First-principles data

PBE0-D3(BJ)//ωB97X-D3(BJ) gives the gas-phase ion-pair formation e⁻ + MoCp2Cl → MoCpCl⁺ + Cp⁻ + e⁻ (remark: not checked against measurements) a thermochemical threshold Eth(0 K) of 8.26 eV. PBE0-D3(BJ)//ωB97X-D3(BJ) predicts that the gas-phase EI fragmentation pathway CHF2CHF + e⁻ → CHF2CF + H⁺ + 2e⁻ (parent molecule: 1,2,2-trifluoroethyl radical) (remark: not checked against measurements) has a thermochemical threshold Eth(0 K) of 17.90 eV. r²SCAN-D4//ωB97X-D3(BJ) predicts that the gas-phase dissociative electron attachment e⁻ + InMe2Cl → InMeCl + CH3⁻ (remark: not checked against measurements) has a thermochemical threshold Eth(0 K) of 2.51 eV. B2GP-PLYP-D3(BJ)//ωB97X-D3(BJ) predicts that the gas-phase ion-pair formation e⁻ + Ru(C4H6)(CO)3 → Ru(C4H6)(CO)2⁻ + CO⁺ + e⁻ (ligand: butadiene) (remark: not checked against measurements) has a thermochemical threshold Eth(0 K) of 14.54 eV. r²SCAN-D4//ωB97X-D3(BJ) predicts that the gas-phase ion-pair formation e⁻ + HfF4(NMe3) → HfF4⁻ + NMe3⁺ + e⁻ (remark: not checked against measurements) has a thermochemical threshold Eth(0 K) of 8.23 eV. B2GP-PLYP-D3(BJ)//ωB97X-D3(BJ) gives the gas-phase ion-pair formation e⁻ + MoO2Et → Mo(O)Et⁺ (rearranged) + O⁻ + e⁻ (remark: not checked against measurements; a ground state's spin is unsure) a thermochemical threshold Eth(0 K) of 12.71 eV. CCSD(T)//ωB97X-D3(BJ) gives the gas-phase ion-pair formation e⁻ + HfMe → Hf⁺ + CH3⁻ + e⁻ (remark: not checked against measurements; an atom's spin-orbit lowering may be too small) a thermochemical threshold Eth(0 K) of 9.35 eV. B2GP-PLYP-D3(BJ)//ωB97X-D3(BJ) predicts that the gas-phase dissociative ionization e⁻ + YCl2(OMe) → YCl2 + OCH3⁺ (rearranged) + 2 e⁻ (remark: not checked against measurements) has a thermochemical threshold Eth(0 K) of 12.22 eV. r²SCAN-D4//ωB97X-D3(BJ) predicts that ion-pair production in the gas phase (e + TaCl5(PH3) → PH3⁺ + TaCl5⁻ + e) (remark: not checked against measurements) has a thermochemical threshold Eth(0 K) of 7.92 eV. ωB97M-V//ωB97X-D3(BJ) gives the gas-phase dissociative ionization e⁻ + SiCpF3 → SiCpF2⁺ (rearranged) + F + 2 e⁻ (remark: not checked against measurements) a thermochemical threshold Eth(0 K) of 13.54 eV. B2GP-PLYP-D3(BJ)//ωB97X-D3(BJ) predicts that Br⁻ formation from gaseous NiBr2 by electron-induced ion-pair dissociation, leaving NiBr⁺ (remark: not checked against measurements; a ground state's spin is unsure) has a thermochemical threshold Eth(0 K) of 8.96 eV. PBE0-D3(BJ)//ωB97X-D3(BJ) gives the gas-phase dissociative ionization e⁻ + GaH2(NMe3) → GaH2⁺ + NMe3 + 2 e⁻ (remark: not checked against measurements) a thermochemical threshold Eth(0 K) of 7.95 eV. r²SCAN-D4//ωB97X-D3(BJ) predicts that the gas-phase EI fragmentation pathway AlCl3(AsH3) + e⁻ → AlCl2(AsH3) + Cl⁺ + 2e⁻ (remark: not checked against measurements) has a thermochemical threshold Eth(0 K) of 18.08 eV. ωB97M-V//ωB97X-D3(BJ) gives the reaction SnClBr(g) + e⁻ → SnBr⁻(g) + Cl(g) (remark: not checked against measurements) a thermochemical threshold Eth(0 K) of 2.50 eV. r²SCAN-D4//ωB97X-D3(BJ) gives the dipolar dissociation (DD) channel e⁻ + ZrCl(OH)2 → [OH]⁻ + [ZrCl(OH)]⁺ + e⁻ (gas phase) (remark: not checked against measurements) a thermochemical threshold Eth(0 K) of 10.64 eV. r²SCAN-D4//ωB97X-D3(BJ) gives the gas-phase dissociative ionization e⁻ + FeCpH(CO) → FeCp(CO)⁺ + H + 2 e⁻ (remark: not checked against measurements; a ground state's spin is unsure) a thermochemical threshold Eth(0 K) of 9.80 eV.